First-principles data

crystal; case; functional; remark; quadrupole interaction constant C_Q of the ⁷¹Ga nucleus [MHz]
a-InGaZnO4 at a low density of 5.53 g/cm³; "Ga atom (bonded to 4 O; 2.86 Å from the defect) at interstitial H (charge -1; as a hydroxyl; nearest metals Ga at 2.4 Å, In at 2.8 Å, In at 2.8 Å, Ga at 2.9 Å and Zn at 2.9 Å)"; HSE06 on r2SCAN geometries; "such values missed their lab check; a learned potential made the glass; it may ionize in a larger cell; metals trap two of the electrons, and in HSE06 such forms are almost never as stable as charge +1; includes a lasting rearrangement of the glass"; -19.6